| Formula | Symmetry | Functional | Remark | Result |
|---|---|---|---|---|
| ZrTi2O6 | P1 | r2SCAN | signs depend on the cell's orientation | d31 -0.9 pC/N; d32 1.6 pC/N; d33 0.0 pC/N; d34 1.3 pC/N; d35 -1.9 pC/N; d36 0.9 pC/N |
| Zn3Te2Se | Cc, no. 9 | r2SCAN and r2SCAN+rVV10 | - | highest polar longitudinal optical phonon frequency 229 cm-1 |